Simulation summary

1. Hf7ZrO16 (space group P1), (010) surface: DFT (r2SCAN) surface energy σ 1.44 J/m2
2. ScCo4Ge6 (space group I-42m), (001) surface, no spin: DFT (r2SCAN) surface energy σ 1.39 J/m2
3. Nb₅Cu₄Si₄ (100) (space group I4/m): DFT (r2SCAN) surface energy σ 2.32 J/m2
4. Zr₂ReIn (110) (space group Fm3̄m): DFT (r2SCAN) surface energy σ 1.53 J/m2
5. HfZr₂Rh₃ (101̄3) (space group P3̄m1): DFT (r2SCAN) surface energy σ 1.62 J/m2
6. fcc Ir (space group Fm-3m), (211) surface: DFT (r2SCAN) surface energy σ 3.01 J/m2
7. Li₈TiO₆ (101̄2) (space group P6₃cm): DFT (r2SCAN) surface energy σ 0.97 J/m2
8. Ti₅NbC₅ (101̄) (space group Cm): DFT (r2SCAN) surface energy σ 2.05 J/m2
9. MgTi₄Co₅ (112̄0) (space group R3̄m): DFT-PBEsol surface energy σ 2.01 J/m2
10. NiPd (022̄1) (space group R3̄m): DFT (r2SCAN) surface energy σ 1.80 J/m2
11. Li₄FeSbO₆ (001) (space group C2): r2SCAN+U surface energy σ 0.92 J/m2
12. CaLaMgTaO₆ (101̄) (space group Pc): DFT (r2SCAN) surface energy σ 1.44 J/m2
13. Ni₂Ta₈O₁₅ (111̄) (space group C2/c): DFT (r2SCAN) surface energy σ 1.16 J/m2
14. POBr₂F (phosphoryl dibromide fluoride) (space group Pnma), (101) slab: r2SCAN+rVV10 surface energy σ 0.11 J/m2
15. Fe₄AlSi₃ (101̄1) (space group R3): DFT (r2SCAN) surface energy σ 2.02 J/m2
16. Ni₂GaAs (010) (space group P2₁/c), no spin: DFT (r2SCAN) surface energy σ 1.27 J/m2
17. tetragonal triiron boride (321) (space group I4̄): DFT (r2SCAN) surface energy σ 2.60 J/m2
18. Fe3Co7 (space group P4/mmm), (110) surface: DFT (r2SCAN) surface energy σ 2.61 J/m2
19. ordered Mg₀.₇₅Zn₀.₂₅S (331) (space group P4̄3m): DFT (r2SCAN) surface energy σ 0.82 J/m2
20. hexagonal tripotassium antimonide (0001): DFT (r2SCAN) surface energy σ 0.21 J/m2
21. Li₂PbGeS₄ (110) (space group I4̄2m): DFT (r2SCAN) surface energy σ 0.46 J/m2
22. β-tellurium(I) iodide (001): r2SCAN+rVV10 surface energy σ 0.15 J/m2
23. NaPtPb₂ (010) (space group Cmcm): DFT (r2SCAN) surface energy σ 0.36 J/m2
24. Pr₄Mg₅Ge₆ (001) (space group Cmc2₁): DFT (r2SCAN) surface energy σ 1.08 J/m2